ruthenium (Ru) (space group #194), C bound to a monovacancy, C next to 5 Ru | r2SCAN+rVV10 on rescaled r2SCAN geometries (remark: not checked against measurements) | vacancy trapping energy of interstitial carbon neglecting zero-point energy (positive when trapping is favorable) 1.00 eV | energy released when the vacancy captures an interstitial C atom (positive if exothermic, with r²SCAN zero-point correction) 1.01 eV